We ran HSEsol on AgCu4In (#216) and found that its density of states within about 0.4 eV of the Fermi energy is 0.281 states/eV per atom.
When NbRu2Al (#225) is calculated with HSE12, the density of states within about 0.4 eV of the Fermi energy is 0.013 states/eV per atom.
When neutral V_Al in SrZn2AlSi (#107) (calculated in a cell of 25 atoms) is calculated with HSE, the density of states within about 0.4 eV of the Fermi energy is 0.275 states/eV per atom.
When Nb_Hf (site 1 of 2) in Hf2WTiO8 (#6) (on 1 of 4 sublattice sites) is calculated with GGA-PBEsol, the density of states within about 0.4 eV of the Fermi energy is 0.436 states/eV per atom, the spin polarisation of the electronic states near the Fermi level is 16.93 % and the net μ_spin per cell is 1.476 μB.
When NbMo2ReS8 (Pmm2) is calculated with r²SCAN, the density of states within about 0.4 eV of the Fermi energy is 0.359 states/eV per atom.
We ran GGA-PBEsol on TiV5 (#10) and found that its density of states within about 0.4 eV of the Fermi energy is 1.635 states/eV per atom, its Voigt–Reuss–Hill shear modulus is 32.20 GPa, its Hill Young's modulus E_H is 91.06 GPa, its Poisson's ratio (Voigt–Reuss–Hill average) is 0.414, its longitudinal sound speed in the polycrystalline material is 5.943 km/s and its S-wave velocity of the polycrystalline material is 2.279 km/s.
We ran GFN1-xTB (tight binding) on Pt5S3Se6Te (#156) and found that its density of states within about 0.4 eV of the Fermi energy is 0.294 states/eV per atom.
When Pd2AgSe4 (#227) is calculated with GGA-PBEsol, the density of states within about 0.4 eV of the Fermi energy is 0.494 states/eV per atom.
When neutral V_Al (next to 12 Al, 1 Ca and 1 Rh) in CaRhAl11 (#2) (calculated in a cell of 26 atoms) is calculated with HSE, the density of states within about 0.4 eV of the Fermi energy is 0.317 states/eV per atom.
When neutral V_Al (4-fold site) in La2Zn5Al3 (#115) (calculated in a cell of 40 atoms) is calculated with DFT-LDA, the density of states within about 0.4 eV of the Fermi energy is 0.504 states/eV per atom.
When neutral F_i in In5AlN3P3 (#156) (calculated in a cell of 36 atoms) is calculated with DFT-LDA, the density of states within about 0.4 eV of the Fermi energy is 0.128 states/eV per atom.
When Si_Ga in NbCr4Ga (#216) (on 1 of 4 sublattice sites) is calculated with mBEEF, the density of states within about 0.4 eV of the Fermi energy is 0.552 states/eV per atom.
When a neutral Ta-on-W antisite in Ta3W (R-3m) (32-atom cell) is calculated with HSE03, the density of states within about 0.4 eV of the Fermi energy is 0.915 states/eV per atom.
We ran v2-sregTM on Hf_Nb in η-Nb3Cr3C (on 1 of 12 sublattice sites) (remark: doubtful: the average over energy may be far from the value at the Fermi level itself, and can even change the other way) and found that its density of states within about 0.4 eV of the Fermi energy is 0.761 states/eV per atom.
We ran GGA-PBEsol on neutral In_i in RbAgInCl6 (#5) (calculated in a cell of 27 atoms) and found that its density of states within about 0.4 eV of the Fermi energy is 0.000 states/eV per atom.
We ran r²SCAN+SOC on Be_Cu in Cu3Au-type PtCu3 (on 1 of 24 sublattice sites) and found that its density of states within about 0.4 eV of the Fermi energy is 0.386 states/eV per atom.